Calculated properties

crystal, symmetry, theory, remark, result
V₃S₄ (trivanadium tetrasulfide), "P6₃/m, No. 176", DFT-r2SCAN, "In frozen waves, with the same functional and other k-points, the mode nearest to the one at 99 cm⁻¹ lies at 85, so that frequency is doubtful", percent a-axis strain at 1% volumetric strain 0.36; Δc/c (%) per 1% ΔV/V 0.28
intermetallic Ca₂MgBi₂, "Cmc2₁, No. 36", r2SCAN+rVV10 and r2SCAN, signs depend on the cell's orientation, "piezoelectric polarisation per unit strain, e15 -0.02 C m⁻²; piezoelectric polarisation per unit strain, e24 -0.15 C m⁻²; piezoelectric polarisation per unit strain, e31 0.18 C m⁻²; piezoelectric polarisation per unit strain, e32 -0.61 C m⁻²; piezoelectric polarisation per unit strain, e33 0.97 C m⁻²"
intermetallic GdCoGa₂, "Cmmm, No. 65", DFT-r2SCAN, -, "RMS atomic displacement (Ga, a axis, 298 K) 0.079 angstrom; RMS atomic displacement (Ga, b axis, 298 K) 0.080 angstrom; 298 K rms displacement ⟨u_c²⟩^(1/2) of gallium atoms 0.099 angstrom"
spinel Cu2GeO4, I41/amd, DFT-r2SCAN, -, highest phonon frequency ω_max 784 cm-1; mean phonon frequency 368 cm-1; Debye temp. (from avg. phonon frequency) 705 K; width of the widest forbidden frequency range between phonon bands 103 cm-1; ZPE 68.4 meV per atom; cV(298 K) 0.499 kJ/(kg K)